compound; symmetry; system; theory; quadrupole coupling eQVzz/h of ⁶⁹Ga [MHz]; field-gradient asymmetry η; net spin on the atom (in its Voronoi cell) [electrons]; net s spin on the atom (in its PAW sphere) [electrons]; net p spin on the atom (in its PAW sphere) [electrons]; net d spin on the atom (in its PAW sphere) [electrons]
wurtzite GaN; P63mc; Cd on Ga's site next to Zn on Ga's site, charge -1, spin 1/2, about C1 symmetry, nucleus: Ga with 4 N at 1.92 to 1.95 Å, 3.54 Å from the atom with the most spin; hybrid DFT (HSE06); -7.16; 0.06; -0.002; -0.001; -0.002; 0.001